Simulation summary

At the r²SCAN level, the (100) facet of marcasite-type NiSe2 (a half-occupied layer of Ni termination above Se) shows an isotropic part of the surface stress tensor (positive for tension) of 0.3 N/m.